Calculated properties

Calculations on Sr3In2GeSi [Imm2] with r2SCAN yield a compression modulus of 42 GPa. With r2SCAN+rVV10, we obtain for CuSn(NH3)2(OH)6 [P-1] a compression modulus of 42 GPa.